1. ZrCuSi (Pnma), (210) surface: r²SCAN workfunction 4.23 eV
2. Pt3Cu2 (R-3m): r²SCAN net magnetic moment μ 0.00 μ_B/atom